[r²SCAN+rVV10//rev-vdW-DF2] TaCl5 adsorbed on Al-terminated Al3Ta(110) precovered with 7.2 Cl per nm², 1.4 nm² cell (remark: the same calculation in rev-vdW-DF2 missed its lab check on clean surfaces; the surface itself rearranges; the layer rearranges into a lower form than its reference; may include a further rebuilding of the surface): ΔE_ads (negative for stable adsorption) = -0.70 eV
[RPBE on rescaled r²SCAN geometries] additional Ar atom in a-Ti35Al15N50, in one cell, at the highest saddle of the easiest endless path, with nearby atoms Ti 2.32, N 2.44, Al 2.51, N 2.52, N 2.57, Ti 2.59, Al 2.61 Å away, without zero-point energy (remark: not checked against measurements; a cell of the glass isn't fully settled; the settled glass's own saddles weren't calculated, which makes the barrier unsure; an unconverged hop may be higher; for H in metallic glasses such barriers are mostly above the measured ones; a learned potential made the glass): E_P per atom, from Ar gas = 7.31 eV
[r²SCAN] In-Ga-Zn oxide (amorphous, 2:3:1 metal atomic ratio), 12 O atoms (those within 4 Å of the defect) at an O vacancy (charge +2; the missing O was bonded to 1 In, 1 Ga and 1 Zn; nearest metals Zn at 2.3 Å, In at 2.4 Å, Ga at 2.6 Å, In at 3.0 Å and In at 3.2 Å) (remark: not checked against measurements; a learned potential made the glass; includes a lasting rearrangement of the glass; without the cell's charged background, about 0.2 eV higher per unit of positive charge): site-averaged initial-state O 1s CLBE shift relative to the same sites without the defect = 0.09 eV
[PBEsol ΔSCF on HSE06 geometries] amorphous HfO2 on amorphous In2O3, In atom (bonded to 5 O at 2.08 to 2.31 Å and 1 S at 2.69 Å; bonded to the added S; 1.1 Å into the amorphous HfO2 from the interface) at an O vacancy with added S (charge +2; 2.6 Å into the amorphous HfO2 from the interface) in a stack (remark: atoms' shifts narrowly missed their lab check; one small model of the interface; includes a wider rearrangement of the stack; includes this model's interface dipole): core-level shift (CLS) of In 3d from its mean binding energy inside the pristine (defect-free) amorphous In2O3 = 0.10 eV, initial-state component of the In 3d binding-energy shift, referenced to the average peak position inside the pristine a-In2O3 = 0.18 eV, ΔBE(In 3d), final-state component, w.r.t. avg. BE inside defect-free a-In2O3 = -0.08 eV
[ωB97X-D3(BJ)] the gas-phase abstraction Ir(MeCp)(chd) + F → Ir(cyclo[C(CH2)CHCHCHCH])(chd) + HF, chd: 1,3-cyclohexadiene: Hirshfeld atomic charge of iridium in product 1 = 0.16 e, length of the newly formed F–H bond in the second product = 0.93 Å, BO_Mayer(F–H) of the new bond in product 2 = 0.97, q(F) (Hirshfeld, second product) = -0.22 e
[binary-encounter-Bethe (BEB) theory on G0W0 levels//ωB97X-D3(BJ)] gaseous SiMeCl3, name: trichloro(methyl)silane (remark: not checked against measurements): total EI cross section (100 eV) = 15.1 Å², total EI cross section (200 eV) = 11.6 Å², total EI cross section (500 eV) = 6.63 Å², total EI cross section (1000 eV) = 3.97 Å²
[PBEsol (partly with r²SCAN force constants) + T-matrix and Boltzmann transport] AlN, Pt substitutional on Al, q = +1, S = 2/2, without phonon–carrier scattering, n_def = 1×10²⁰ cm⁻³ (remark: the same calculation in r2SCAN missed its lab check on dopants that give free carriers; the defect's scattering is probably a little low; leaves out scattering by the defect's spin or reorientation): mean inverse phonon lifetime at 2 THz from defect-induced force-constant changes alone = 1.5 ns⁻¹, mean inverse phonon lifetime at 3 THz from defect-induced force-constant changes alone = 12 ns⁻¹, mean inverse phonon lifetime at 4 THz from defect-induced force-constant changes alone = 100 ns⁻¹, mean inverse phonon lifetime at 6 THz from defect-induced force-constant changes alone = 170 ns⁻¹, mean inverse phonon lifetime at 8 THz from defect-induced force-constant changes alone = 110 ns⁻¹, mean inverse phonon lifetime at 12 THz from defect-induced force-constant changes alone = 94 ns⁻¹
[r²SCAN] amorphous In-Ga oxide (In:Ga = 1:5), O atom (bonded to 2 In and 1 Ga; 2.57 Å from the defect) at interstitial H (charge -1; as H on metal; nearest metals Ga at 1.6 Å, In at 2.3 Å, Ga at 3.0 Å, In at 3.1 Å and Ga at 3.2 Å) (remark: such values missed their lab check; a learned potential made the glass; usually not the lowest form at this charge): C_Q(¹⁷O) = 5.89 MHz, quadrupolar asymmetry parameter η_Q = 0.15
[harmonic transition-state theory on optB88-vdW//rev-vdW-DF2] the reaction Ru(PhEt)* + O* → Ru(cyclo[C(CHCH3)CHCHCHCHCH])* + OH* on Ru(10-11), PhEt: ethylbenzene (remark: the same calculation in rev-vdW-DF2 missed its lab check on barriers; an adsorbate's ring lies on the surface, and has nearly left its metal; the barrier may be too low, as DFT didn't follow the whole path): log10 of the site-normalized backward rate constant in s⁻¹ at unit coverages, 300 °C = 2.1
[r²SCAN] HfZrO4 [P-1], Se on O's site, an ordered alloy, on the 2i site with 1 Hf + 2 Zr + 1 O neighbours at a mean 2.20 Å: Bader charge of the Se atom in charge state +6 = 1.95 e, Bader charge of the Se atom in charge state +4 = 0.88 e, Bader charge of the Se atom in charge state +2 = -0.12 e, Bader charge of the Se atom in charge state 0 = -1.03 e
[ωB97X-D3(BJ)] gas-phase formation of Rh(PH2)F5 and HF from RhF6 and PH3 by protonolysis: length of the reacting Rh–F bond in the first reactant = 1.81 Å, Mayer bond order in reactant 1 of the Rh–F bond involved in the reaction = 0.90, Hirshfeld charge of Rh in the first reactant = 1.05 e, bond distance d(H–P) (reactant 2, reacting bond) = 1.42 Å, Mayer bond order of the reacting H-P bond in the second reactant = 0.98
[HSE06 on r²SCAN geometries] InGaZnO4 in the amorphous phase, O atom (bonded to 3 In; 2.58 Å from the defect) at an O vacancy with one H 4.0 Å away (charge -1; as H on metal; the missing O was bonded to 1 In, 1 Ga and 1 Zn; the metals nearest to the vacant site are Ga at 1.4 Å, In at 1.7 Å, Zn at 2.2 Å, Zn at 3.3 Å and In at 3.5 Å) (remark: such values missed their lab check; a learned potential made the glass; metals trap two of the electrons, and in HSE06 such forms are almost never as stable as charge +1): C_Q(¹⁷O) = 5.63 MHz